DFT results

Compound, System, Functional, Remark, "Integral adsorption energy per H2O, starting from the uncovered film (negative for exothermic uptake) [eV]"
"m-HfO2 (001) slab in vacuum (P21/c, 2 cation layers)", "double-sided H2O adsorption, 2 per side per 26 Å² cell", r2SCAN on r2SCAN+rVV10 geometries, the same calculation in r2SCAN+rVV10 missed its lab check; the bare film is only metastable, -1.722